Calculated properties

compound	case	functional	remark	result
non-crystalline Si₄O₅N₂	one triplet O2 molecule, at one cell's bottleneck, in a ring of 7 Si, 3 N and 4 O atoms, centred 2.1 Å from the nearest atom of the undisturbed glass, closest contact O to O 2.40 Å, at the transition state	r²SCAN+rVV10	a learned potential made the glass; the search can miss sites where the gas takes an electron or reacts	Bader charge of the molecule -0.10 e; share of the free molecule's spin that stays on it 0.95; bond length in the molecule 1.226 Å; largest displacement of an atom of the glass 0.41 Å; strain energy of the glass 0.62 eV
hydrogenated a-SiC containing 42 atom % H (Si₄₀C₄₄H₆₀ supercell)	one Cl2 molecule, at one cell's lowest site, centred 2.26 Å from the nearest atom of the undisturbed glass, closest contact Cl to H 2.22 Å, at rest	r²SCAN+rVV10	the glass is a bond-switching model; for the intact gas, which may also react with the glass	Bader charge of the molecule -0.28 e; bond length in the molecule 2.064 Å; largest displacement of an atom of the glass 0.48 Å; strain energy of the glass 0.33 eV
fluorosilicate glass (SiOF) with 7% F (modelled as Si36F8O68)	one NH3 molecule, at one cell's lowest site, centred 2.16 Å from the nearest atom of the undisturbed glass, closest contact H to F 2.01 Å, at rest	r²SCAN+rVV10	the glass is a bond-switching model	Bader charge of the molecule 0.06 e; longest bond length in the molecule 1.023 Å; largest displacement of an atom of the glass 0.34 Å; strain energy of the glass 1.18 eV
amorphous SiBCN with 8% H (modelled as Si28B24N54C8H10)	one triplet O2 molecule, at one cell's lowest site, centred 2.82 Å from the nearest atom of the undisturbed glass, closest contact O to H 2.57 Å, at rest	r²SCAN+rVV10	the glass is a bond-switching model; the search can miss sites where the gas takes an electron or reacts	Bader charge of the molecule -0.03 e; share of the free molecule's spin that stays on it 0.99; bond length in the molecule 1.226 Å; largest displacement of an atom of the glass 0.02 Å; strain energy of the glass 0.00 eV
amorphous Al3O3N	one H2 molecule, at one cell's lowest site, centred 2.54 Å from the nearest atom of the undisturbed glass, closest contact H to O 2.24 Å, at rest	r²SCAN+rVV10	a learned potential made the glass; for the intact gas, which may also react with the glass	Bader charge of the molecule -0.01 e; bond length in the molecule 0.749 Å; largest displacement of an atom of the glass 0.09 Å; strain energy of the glass 0.03 eV
Si₄₂C₁₀O₆₄ model of amorphous silicon oxycarbide containing 9 at.% carbon and no hydrogen	one triplet O2 molecule, at one cell's lowest site, centred 3.08 Å from the nearest atom of the undisturbed glass, closest contact O to O 3.04 Å, at rest	r²SCAN+rVV10	the glass is a bond-switching model; the search can miss sites where the gas takes an electron or reacts	Bader charge of the molecule -0.01 e; share of the free molecule's spin that stays on it 0.99; bond length in the molecule 1.224 Å; largest displacement of an atom of the glass 0.01 Å; strain energy of the glass 0.00 eV
hydrogenated amorphous silicon carbonitride (SiCN:H) with 21% H (modelled as Si46N32C26H28)	one HCl molecule, at one cell's lowest site, centred 1.6 Å from the nearest atom of the undisturbed glass, closest contact H to N 1.92 Å, at rest	r²SCAN+rVV10	the glass is a bond-switching model; bonds of the glass change; for the intact gas, which may also react with the glass; counted from a lower form of the glass	Bader charge of the molecule -0.05 e; bond length in the molecule 1.333 Å; largest displacement of an atom of the glass 3.19 Å; strain energy of the glass 0.06 eV
BPSG with an atomic ratio B:P:Si = 3:2:14 (modeled as Si₂₈B₆P₄O₇₅)	one NO molecule, at one cell's bottleneck, in a ring of 5 Si, 3 B, 2 P and 10 O atoms, centred 1.93 Å from the nearest atom of the undisturbed glass, closest contact N to O 2.33 Å, at the transition state	r²SCAN+rVV10	the glass is a bond-switching model; the search can miss sites where the gas takes an electron or reacts	Bader charge of the molecule -0.08 e; share of the free molecule's spin that stays on it 0.97; bond length in the molecule 1.174 Å; largest displacement of an atom of the glass 0.76 Å; strain energy of the glass 0.57 eV
amorphous hydrogenated carbon (a-C:H) containing 36 at.% hydrogen (C₉₆H₅₄ model)	one NO molecule, at one cell's lowest site, centred 2.84 Å from the nearest atom of the undisturbed glass, closest contact N to H 2.58 Å, at rest	r²SCAN+rVV10	the glass is a bond-switching model; the search can miss sites where the gas takes an electron or reacts	Bader charge of the molecule -0.06 e; share of the free molecule's spin that stays on it 1; bond length in the molecule 1.171 Å; largest displacement of an atom of the glass 0.04 Å; strain energy of the glass 0.00 eV
P-doped amorphous SiO2 (PSG) with eight Si atoms for every P atom (simulation cell Si₃₂P₄O₇₄)	one CO2 molecule, at one cell's bottleneck, in a ring of 12 Si and 12 O atoms, centred 2.03 Å from the nearest atom of the undisturbed glass, closest contact C to O 2.42 Å, at the transition state	r²SCAN+rVV10	the glass is a bond-switching model	Bader charge of the molecule -0.03 e; longest bond length in the molecule 1.169 Å; largest displacement of an atom of the glass 0.50 Å; strain energy of the glass 0.39 eV
a-SiO₂ (normal density, bond-switching model)	one triplet O2 molecule, at one cell's bottleneck, in a ring of 10 Si and 10 O atoms, centred 2.62 Å from the nearest atom of the undisturbed glass, closest contact O to O 2.64 Å, at the transition state	r²SCAN+rVV10	the glass is a bond-switching model; the search can miss sites where the gas takes an electron or reacts	Bader charge of the molecule -0.03 e; share of the free molecule's spin that stays on it 0.99; bond length in the molecule 1.225 Å; largest displacement of an atom of the glass 0.12 Å; strain energy of the glass 0.08 eV
borosilicate glass (BSG) with 4 B atoms per 15 Si atoms (Si₃₀B₈O₇₂ cell)	one H2 molecule, at one cell's bottleneck, in a ring of 8 Si, 2 B and 10 O atoms, centred 2.05 Å from the nearest atom of the undisturbed glass, closest contact H to O 2.27 Å, at the transition state	r²SCAN+rVV10	the glass is a bond-switching model	Bader charge of the molecule 0.01 e; bond length in the molecule 0.737 Å; largest displacement of an atom of the glass 0.28 Å; strain energy of the glass 0.15 eV
amorphous SiO₂ network averaging 1/6 OH group per Si atom (model stoichiometry Si₃₆O₇₅H₆)	one HCl molecule, at one cell's bottleneck, centred 0.51 Å from the nearest atom of the undisturbed glass, closest contact H to O 1.60 Å, at the transition state	r²SCAN+rVV10	the glass is a bond-switching model; the top is approximate, as no saddle converged	Bader charge of the molecule -0.03 e; bond length in the molecule 1.316 Å; largest displacement of an atom of the glass 2.40 Å; strain energy of the glass 1.00 eV
non-crystalline Al₂SiO₅	one H2O molecule, at one cell's lowest site, centred 1.87 Å from the nearest atom of the undisturbed glass, closest contact H to O 1.39 Å, at rest	r²SCAN+rVV10	a learned potential made the glass; for the intact gas, which may also react with the glass	Bader charge of the molecule -0.10 e; longest bond length in the molecule 1.063 Å; largest displacement of an atom of the glass 0.62 Å; strain energy of the glass 0.85 eV
non-crystalline Al₂O₃	one H2 molecule, at one cell's lowest site, centred 2.5 Å from the nearest atom of the undisturbed glass, closest contact H to O 2.28 Å, at rest	r²SCAN+rVV10	a learned potential made the glass	Bader charge of the molecule -0.02 e; bond length in the molecule 0.744 Å; largest displacement of an atom of the glass 0.07 Å; strain energy of the glass 0.03 eV
Si₂₇C₁₈O₄₅H₅₄ model of porous organosilicate glass (SiCOH) with two methyls for every three silicon atoms	one CH4 molecule, at one cell's bottleneck, centred 2.71 Å from the nearest atom of the undisturbed glass, closest contact H to H 2.41 Å, at the transition state	r²SCAN+rVV10	the glass is a bond-switching model; the gas only turns or shifts at the saddle; one of the path's saddles is unconfirmed, so the barrier may be too low; a lower path may be missing	Bader charge of the molecule 0.00 e; longest bond length in the molecule 1.092 Å; largest displacement of an atom of the glass 0.25 Å; strain energy of the glass 0.00 eV
amorphous H₁₂Si₁₀₈ (a-Si:H, 10 at.% H)	one HF molecule, at one cell's bottleneck, in a ring of 7 Si atoms, centred 1.93 Å from the nearest atom of the undisturbed glass, closest contact H to Si 1.87 Å, at the transition state	r²SCAN+rVV10	a learned potential made the glass; for the intact gas, which may also react with the glass	Bader charge of the molecule -0.30 e; bond length in the molecule 1.030 Å; largest displacement of an atom of the glass 0.34 Å; strain energy of the glass 0.71 eV
a-BN with sp² hybridization	one NH3 molecule, at one cell's bottleneck, in a ring of 8 B and 8 N atoms, centred 2.24 Å from the nearest atom of the undisturbed glass, closest contact H to N 2.07 Å, at the transition state	r²SCAN+rVV10	the glass is a bond-switching model; for the intact gas, which may also react with the glass; a lower path may be missing	Bader charge of the molecule 0.01 e; longest bond length in the molecule 1.018 Å; largest displacement of an atom of the glass 0.39 Å; strain energy of the glass 0.70 eV
amorphous SiO_x network with stoichiometry x = 1.75 (represented by Si₄₀O₇₀)	one H2 molecule, at one cell's bottleneck, in a ring of 10 Si and 9 O atoms, centred 2.15 Å from the nearest atom of the undisturbed glass, closest contact H to O 2.30 Å, at the transition state	r²SCAN+rVV10	the glass is a bond-switching model	Bader charge of the molecule 0.01 e; bond length in the molecule 0.739 Å; largest displacement of an atom of the glass 0.34 Å; strain energy of the glass 0.15 eV
a-SiN:H with 20 at.% H (Si₄₄N₆₂H₂₆ model)	one HF molecule, at one cell's lowest site, centred 2.15 Å from the nearest atom of the undisturbed glass, closest contact H to N 1.58 Å, at rest	r²SCAN+rVV10	the glass is a bond-switching model; for the intact gas, which may also react with the glass	Bader charge of the molecule -0.10 e; bond length in the molecule 1.004 Å; largest displacement of an atom of the glass 0.13 Å; strain energy of the glass 0.10 eV
OSG (SiCOH) with one methyl group per three Si atoms (modeled as Si₃₀C₁₀O₅₅H₃₀)	one NH3 molecule, at one cell's lowest site, centred 2.28 Å from the nearest atom of the undisturbed glass, closest contact N to Si 2.06 Å, at rest	r²SCAN+rVV10	the glass is a bond-switching model	Bader charge of the molecule 0.07 e; longest bond length in the molecule 1.023 Å; largest displacement of an atom of the glass 0.36 Å; strain energy of the glass 1.10 eV
non-crystalline Si₂N₂O	one triplet O2 molecule, at one cell's bottleneck, centred 1 Å from the nearest atom of the undisturbed glass, closest contact O to O 2.14 Å, at the transition state	r²SCAN+rVV10	a learned potential made the glass; the search can miss sites where the gas takes an electron or reacts; for the intact gas, which may also react with the glass; the gas reacts beyond the saddle; the gas is partly an ion, which semilocal DFT favours; another electronic state may be lower	Bader charge of the molecule -0.38 e; share of the free molecule's spin that stays on it 0.81; bond length in the molecule 1.267 Å; largest displacement of an atom of the glass 1.12 Å; strain energy of the glass 2.85 eV
non-crystalline ZrO₂	one N2 molecule, at one cell's lowest site, centred 2.21 Å from the nearest atom of the undisturbed glass, closest contact N to O 2.24 Å, at rest	r²SCAN+rVV10	a learned potential made the glass; for the intact gas, which may also react with the glass	Bader charge of the molecule -0.14 e; bond length in the molecule 1.116 Å; largest displacement of an atom of the glass 0.30 Å; strain energy of the glass 0.36 eV
organosilica glass (SiCOH) with equimolar CH3 and Si (model composition Si₂₂C₂₂O₃₃H₆₆)	one triplet O2 molecule, at one cell's bottleneck, centred 1.83 Å from the nearest atom of the undisturbed glass, closest contact O to H 2.51 Å, at the transition state	r²SCAN+rVV10	the glass is a bond-switching model; the search can miss sites where the gas takes an electron or reacts; the top is approximate, as no saddle converged	Bader charge of the molecule -0.03 e; share of the free molecule's spin that stays on it 0.99; bond length in the molecule 1.224 Å; largest displacement of an atom of the glass 1.06 Å; strain energy of the glass 0.14 eV
non-crystalline HfSiO₄	one H2 molecule, at one cell's lowest site, centred 2.56 Å from the nearest atom of the undisturbed glass, closest contact H to O 2.45 Å, at rest	r²SCAN+rVV10	a learned potential made the glass	Bader charge of the molecule 0.02 e; bond length in the molecule 0.758 Å; largest displacement of an atom of the glass 0.06 Å; strain energy of the glass 0.03 eV
OSG (SiCOH) with a Si-CH₂-Si to Si-O-Si ratio of 1:3 (Si₃₂C₁₆O₄₈H₃₂ cell)	one N2 molecule, at one cell's bottleneck, in a ring of 9 Si, 3 C and 6 O atoms, centred 0.67 Å from the nearest atom of the undisturbed glass, closest contact N to H 2.25 Å, at the transition state	r²SCAN+rVV10	the glass is a bond-switching model	Bader charge of the molecule -0.04 e; bond length in the molecule 1.112 Å; largest displacement of an atom of the glass 2.06 Å; strain energy of the glass 0.66 eV
non-crystalline Ta₂O₅	one H2 molecule, at one cell's lowest site, centred 2.59 Å from the nearest atom of the undisturbed glass, closest contact H to O 2.36 Å, at rest	r²SCAN+rVV10	a learned potential made the glass	Bader charge of the molecule 0.01 e; bond length in the molecule 0.746 Å; largest displacement of an atom of the glass 0.06 Å; strain energy of the glass 0.01 eV
non-crystalline AlN	one H2 molecule, at one cell's bottleneck, in a ring of 3 Al and 3 N atoms, centred 1.74 Å from the nearest atom of the undisturbed glass, closest contact H to N 1.70 Å, at the transition state	r²SCAN+rVV10	a learned potential made the glass; for the intact gas, which may also react with the glass	Bader charge of the molecule -0.22 e; bond length in the molecule 0.762 Å; largest displacement of an atom of the glass 0.19 Å; strain energy of the glass 0.78 eV